According to DFT-HSE06, the (210) surface plane of cubic ordered Mg0.75Zn0.25O in P-43m, #215 (outermost layer Zn (out of MgZn), subsurface a half layer of O, a half layer of Mg and 2 O, from the bulk band edges) has an electron affinity of 2.06 eV.

At the DFT-r2SCAN level, the (001) surface plane of monoclinic Sr2Zn2As3 in C2/m, #12 (outermost layer Sr, subsurface As, from the bulk band edges) shows an electron affinity of 2.73 eV.

According to DFT-r2SCAN, the (101) surface plane of tetragonal BaLa2MnS5 in I4/mcm, #140 (outermost layer La, subsurface S, from the bulk band edges) has an electron affinity of 2.50 eV.

At the DFT-r2SCAN level, the (100) surface plane of orthorhombic BaGa2B2O7 in Cmcm, #63 (outermost layer a half layer of BaO, subsurface B, from the bulk band edges) shows an electron affinity of 1.18 eV.

According to DFT-HSE06, the (110) surface of KNaGeO3 in Pna21 (ending in Na over KO, from the bulk band edges) has an electron affinity of 0.22 eV.

At the r2SCAN+U level, the (021) surface plane of monoclinic Cu2NiO4 in C2/c, #15 (outermost layer a half layer of O, subsurface a half layer of Cu, a half layer of O and O, from the bulk band edges) shows an electron affinity of 6.33 eV.

According to DFT-r2SCAN, the (130) surface of MgNb2S4 in Pnnm (ending in S over S and 2 Nb, from the bulk band edges) has an electron affinity of 4.02 eV.

At the DFT-HSE06 level, the (01-12) surface plane of rhombohedral SrAl2O(BO3)2 in R-3c, #167 (outermost layer a half layer of O, subsurface a half layer of Sr, a half layer of O and B, from the bulk band edges) shows an electron affinity of 1.81 eV.

According to DFT-HSE06, the (100) surface plane of tetragonal CO2 in P42/mnm, #136 (outermost layer O, subsurface C, from the bulk band edges) has an electron affinity of 1.69 eV.

At the DFT-HSE06 level, the (010) surface plane of orthorhombic Na2S2O6·2H2O in Pnma, #62 (outermost layer H, subsurface H (out of NaH), O, Na (out of NaH) and 2 O, from the bulk band edges) shows an electron affinity of -0.99 eV.

According to DFT-r2SCAN, the (101) surface of chalcopyrite BeSnAs2 in I-42d (ending in Sn over As, from the bulk band edges) has an electron affinity of 3.99 eV.

At the r2SCAN+rVV10 level, the (013) surface plane of orthorhombic Ba4TeSe2S in Imma, #74 (outermost layer a half layer of Ba, subsurface Te2SeS, from the bulk band edges) shows an electron affinity of 1.90 eV.

At the DFT-HSE06 level, the (11-20) surface plane of hexagonal Y3CuSnS7 in P63, #173 (outermost layer a half layer of Cu2Sn2S2, subsurface YS2, from the bulk band edges) shows an electron affinity of 3.92 eV.

At the DFT-HSE06 level, the (10-11) surface plane of rhombohedral Cu3TaTe3Se in R3m, #160 (outermost layer a half layer of Cu, subsurface 2 Te, from the bulk band edges) shows an electron affinity of 2.87 eV.

According to DFT-HSE06, the (010) surface of CaLa2PtO6 in P21/c (ending in O over O and La, from the bulk band edges) has an electron affinity of 1.72 eV.

At the DFT-r2SCAN level, the (101) surface plane of tetragonal Ti3Pt4Bi2Sb2 in I-42m, #121 (outermost layer a half layer of Bi, subsurface Pt, from the bulk band edges) shows an electron affinity of 3.80 eV.